DFT results

PBEsol run on orthorhombic IrFe5 [No. 65] finished: E_form = 0.00 eV/atom
MACE-MPA-0 (machine-learned potential) run on rhombohedral Al2Co3Mo3 [No. 155] finished: E_form = -0.09 eV/atom
SCAN run on rhombohedral SrLi4As2 [No. 166] (remark: doubtful: it includes the strain energy of another functional's geometry) finished: E_form = -0.98 eV/atom
HSE06 run on KNaCu2Te2 [P-3m1] finished: E_form = -0.71 eV/atom
vdW-DF3-opt1 run on orthorhombic GaMg3 [No. 63] (remark: doubtful: it includes the strain energy of another functional's geometry) finished: E_form = -0.11 eV/atom
LDA run on rhombohedral Tl2SrO2 [No. 166] (remark: doubtful: it includes the strain energy of another functional's geometry) finished: E_form = -1.70 eV/atom
optPBE-vdW run on Sc3RuCoAl2Ga2 [Pm] finished: E_form = -0.62 eV/atom
r2SCAN run on orthorhombic GaPdMg [No. 62] finished: E_form = -0.60 eV/atom
MACE-MPA-0 (machine-learned potential) run on monoclinic V2Nb3N5 [No. 8] finished: E_form = -0.95 eV/atom
rSCAN run on monoclinic magnesium ditantalate [No. 12] finished: E_form = -3.09 eV/atom
GAM run on orthorhombic GaIn4As4Sb [No. 44] (remark: doubtful: it includes the strain energy of another functional's geometry) finished: E_form = -0.08 eV/atom
PBEsol run on orthorhombic NbTiZrScC4 [No. 74] finished: E_form = -0.74 eV/atom
r2SCAN run on orthorhombic In2ZnPdIr2TiHf2 [No. 38] finished: E_form = -0.69 eV/atom
r2SCAN+D3(BJ) run on tetragonal FeCa2O3Br [No. 129] (remark: not the ground state) finished: E_form = -2.56 eV/atom
r2SCAN+rVV10 run on orthorhombic AlCoNb [No. 62] finished: E_form = -0.30 eV/atom
PBEsol run on monoclinic AgSr2 [No. 12] finished: E_form = -0.19 eV/atom
AM05 run on monoclinic chromium tetraphosphide [No. 15] (remark: doubtful: it includes the strain energy of another functional's geometry) finished: E_form = -0.37 eV/atom
r2SCAN run on tetragonal ZnCuSrGe2 [No. 129] finished: E_form = -0.37 eV/atom
PET-OMat-S (machine-learned potential) run on orthorhombic InLa2Ge [No. 38] finished: E_form = -0.67 eV/atom
LDA run on monoclinic GaLa2Ag3O6 [No. 12] (remark: doubtful: it includes the strain energy of another functional's geometry) finished: E_form = -1.92 eV/atom
LDA run on orthorhombic Ru2BC3 [No. 42] finished: E_form = 0.40 eV/atom
r2SCAN run on orthorhombic Ag3CuSc4O8 [No. 44] finished: E_form = -2.55 eV/atom
PBEsol run on Y2HfZrZn12 [P-6m2] finished: E_form = -0.28 eV/atom
r2SCAN run on orthorhombic PtSrSbAs [No. 38] finished: E_form = -0.87 eV/atom